Computed values

Compound & Case & Method & Remark & E(+2/0) − E$_V$, with E$_V$ of amorphous Si$_3$N$_4$ [eV] \\
\hline
O vacancy near the interface of a SiO$_2$ layer on top of Si$_3$N$_4$ & 0.4 Å from interface 1 in a-SiO$_2$, coordinated by 2 Si & HISS & one site in one model; not converged with the cell's size; the same calculation in HSE06 missed its lab check & 0.27 \\